crystal	symmetry	case	functional	remark	maximum zone-center phonon frequency (no LO-TO splitting) [cm⁻¹]
Ag2CuAu2	I4mm	-	PBEsol	without LO-TO splitting	200
SnCoIrMn	F-43m	-	MACE-MPA-0 (machine-learned potential)	without LO-TO splitting	202
Mg2PtAl	P63/mmc	-	EAM (force field)	without LO-TO splitting	288
MgCu2-type Ni2Sc	-	10 GPa	PET-MAD-S 1.6 (machine-learned potential)	without LO-TO splitting	377